Computed values

We ran r2SCAN+rVV10 on a C atom (in C6H20AlN3; bonded to 3 H and N; C-N 1.49 Å; one of 4 alike) of reacted Al(NMe2)3 (turned into C6H20AlN3 (with H2 from the slab, on O)) on amorphous SiO2 with 4.1 OH per nm² (coverage 0.69 per nm²) (remark: one small patch, and a learned potential made the glass; the surface is metastable, as it has a lower form; other products may be lower) and found that its carbon–hydrogen bond length is 1.09 Å and its height z (z = 0 at the top heavy atom of the adsorbate-free surface) is -0.9 Å. When a C atom (in C3H7Cl2Si; bonded to 3 H and C) of reacted Si(nPr)Cl3 (split into C3H7Cl2Si (on Ru) and Cl (on Ru)) on bare Ru(0001) slab (0.99 nm⁻² coverage) is calculated with r2SCAN+rVV10 (remark: other products may be lower), the carbon–hydrogen bond length is 1.09 Å, the interatomic distance between bonded C atoms is 1.52 Å and the height z (z = 0 at the top heavy atom of the adsorbate-free surface) is 4.9 Å. We ran r2SCAN+rVV10 on a C atom (bonded to 3 H and C) of intact adsorbed butanal on amorphous Si3N4 slab terminated by NH2 (4.3 nm⁻²) and NH (4.3 nm⁻²) (0.86 nm⁻² coverage) (remark: one small patch, and a learned potential made the glass; the surface is metastable, as it has a lower form; at best metastable, as a reacted form is lower) and found that its carbon–hydrogen bond length is 1.09 Å, its interatomic distance between bonded C atoms is 1.52 Å and its height z (z = 0 at the top heavy atom of the adsorbate-free surface) is 2.4 Å. We ran r2SCAN+rVV10 on a C atom (bonded to 2 H, C and S) of intact adsorbed EtSH on bare CoSi2(111), ending in a Si-Co-Si trilayer (coverage 0.91 per nm²) and found that its carbon–hydrogen bond length is 1.09 Å, its interatomic distance between bonded C atoms is 1.51 Å, its carbon–sulfur bond length is 1.84 Å and its height z (z = 0 at the top heavy atom of the adsorbate-free surface) is 2.8 Å. We ran PBEsol at r2SCAN's lattice on interstitial C next to interstitial H in diamond cubic Si [Fd-3m] (charge +1, Cs symmetry) and found that its d(C–H) at the defect (64-atom host supercell, 1 k-point) is 1.114 Å. When a C atom (bonded to 3 H and C) of intact adsorbed HNEtMe on a-Al2O3 with OH coverage of 7.2 nm⁻² (0.90 nm⁻² coverage) is calculated with r2SCAN+rVV10 (remark: one small patch, and a learned potential made the glass; the surface is metastable, as it has a lower form), the carbon–hydrogen bond length is 1.09 Å, the interatomic distance between bonded C atoms is 1.52 Å and the height z (z = 0 at the top heavy atom of the adsorbate-free surface) is 2.2 Å. When a C atom (bonded to H and 2 C, and to Ir of the surface; C-C 1.42 to 1.51 Å, C-surface Ir 2.17 Å; one of 3 alike) of intact adsorbed benzene on Ir(111), with a quarter layer of O in fcc hollows (2×2) (coverage 0.98 per nm²) is calculated with r2SCAN+rVV10 (remark: a bond of the surface opens), the carbon–hydrogen bond length is 1.09 Å and the height z (z = 0 at the top heavy atom of the adsorbate-free surface) is 1.0 Å. We ran r2SCAN+rVV10 on a C atom (in C8H10O2Ru; bonded to 3 H and C; 5.6 Å above the adsorbate-free surface's top heavy atom) of the adsorbed product of the step Ru(dmbd)(CO)3 → Ru(dmbd)(CO)2* + CO* (dmbd = 2,3-dimethylbutadiene) on clean TiN(100) (0.86 nm⁻² coverage) (remark: the product may have lower forms) and found that its carbon–hydrogen bond length is 1.09 Å and its interatomic distance between bonded C atoms is 1.50 Å.